Simulation summary

We ran r²SCAN on AcSCl(331) (F$\bar{4}$3m, No. 216) and found that its surface energy is 0.49 J/m2.
When ThNi$_3$ (R$\bar{3}$m, No. 166) is calculated with r2SCAN+rVV10, the energy of formation is -0.38 eV/atom.
When Ca$_2$Pd$_6$Si(10$\bar{1}$1) (R$\bar{3}$m, No. 166) is calculated with LDA, the work function is 4.64 eV.
We ran HSE on Sr$_2$HfTiO$_6$ (P2$_1$/c, No. 14) and found that its net moment is 0.00 μB/atom.
When pyrite-type PtBi$_2$ is calculated with r2SCAN+rVV10, the energy of formation is -0.27 eV/atom.
We ran r²SCAN on MgNi$_{18}$In$_4$SnN$_6$ (C2/m, No. 12) and found that its energy of formation is -0.14 eV/atom.
We ran r²SCAN on AuCO$_3$ (Cmcm, No. 63) and found that its density is 6.36 g/cm³ and its cohesive energy is 4.62 eV/atom.
When TiO$_2$(410) (Pbca, No. 61) is calculated with r²SCAN, the surface energy is 1.17 J/m2. In the lab, TiO2 (rutile, P42/mnm) shows a mean surface energy of 2.2 J/m² (calorimetry).